DFT results

the HfN/Al0.75Y0.25N/HfN stack in short circuit ((0001)-oriented wurtzite film, N-terminated (111) electrodes) (single-domain film 8 cation planes thick, atomically sharp contacts, less abundant cation ordered in zigzag chains, rock-salt HfN strained to match the film, interface at the tail of the polarization vector) was studied in r2SCAN+rVV10 (remark: not checked against measurements; an electrode reconstructed; the film reconstructed here), where its 2D density of Al(film)···Hf(electrode) close contacts equals 16.1 per nm², its min. contact length (film Al to electrode Hf) equals 2.81 Å, its mean interfacial bond length between film Al and electrode Hf equals 3.10 Å, its 2D density of Y(film)···Hf(electrode) close contacts equals 21.5 per nm², its min. contact length (film Y to electrode Hf) equals 3.53 Å and its mean interfacial bond length between film Y and electrode Hf equals 3.92 Å.